| Compound | Space group | Case | Functional | Remark | Result |
|---|---|---|---|---|---|
| AsCaFMgO4 | C2/c | O-site vacancy, at (0.18, 0.44, 0.92), Wyckoff 8f | DD-RSH-CAM | further charges may be stable | (0/2+) thermodynamic transition level above the valence band edge 4.64 eV; (0/2+) thermodynamic transition level below the conduction band edge 4.20 eV |
| copper silicide (Cu4Si) | I4/m | (121) face, top layer Cu4Si, then Cu4Si | DFT-r2SCAN | - | surface relaxation Δz of the outer Cu atoms (relative to the slab center, outward positive) 0.00 Å; surface relaxation Δz of the outer Si atoms (relative to the slab center, outward positive) 0.02 Å |
| B2CsNbO6 | Pmn21 | B-site vacancy | r2SCAN with HSE06 band edges | - | (2+/3+) thermodynamic transition level above the valence band edge 0.94 eV; (2+/3+) thermodynamic transition level below the conduction band edge 3.88 eV; (+/2+) thermodynamic transition level above the valence band edge 1.18 eV; (+/2+) thermodynamic transition level below the conduction band edge 3.64 eV; (-/+) thermodynamic transition level above the valence band edge 2.02 eV; (-/+) thermodynamic transition level below the conduction band edge 2.79 eV |
| ZnIn2Te4 | I-4 | (100) surface, ending in Te over Te and ZnIn2, from the bulk band edges | r2SCAN+rVV10 | - | IP 5.8 eV |
| Rb2Se2 | P-62m | (11-20) surface, ending in 2 Rb over Rb and 6 Se, from the bulk band edges | DFT-HSE06 | - | conduction band minimum below the vacuum level 1.5 eV |
| lanthanum beryllium indium sulfide (La3BeInS7) | P63 | (10-10) face, top layer half a plane of In, then S, from the bulk band edges | DFT-HSE06 | - | conduction band minimum below the vacuum level 3.1 eV |
| ilmenite zinc metastannate | - | (10-14) face, top layer O, then 2 O, from the bulk band edges | DFT-r2SCAN | - | IP 7.8 eV |
| silver mercury aluminum telluride (AgHg2AlTe4) | I-42m | Ag on the Hg site | r2SCAN+rVV10 with HSE06 band edges | - | no. of unpaired electrons for defect charge 0 1; no. of unpaired electrons for defect charge -1 0.00 |